Calculated properties

When PdTa in P4/nmm is calculated with LDA, the volume is 15.8 Å³ per atom.

When ZrTiZnGa in I-4m2 is calculated with LDA, the volume is 15.9 Å³ per atom.

We ran r²SCAN on HfVCN in I-4m2 and found that its volume is 10.6 Å³ per atom.

When AlInLi2Se4 in I-4 is calculated with PBEsol+D3, the volume is 23.5 Å³ per atom.